First-principles data

Compound	Symmetry	Method	Bulk modulus B [GPa]	lab value
zinc-blende aluminum phosphide	F-43m, No. 216	optB86b-vdW	85	bulk modulus 95 GPa
As$_2$GaIn$_2$P	I-4m2, No. 119	LDA	65	-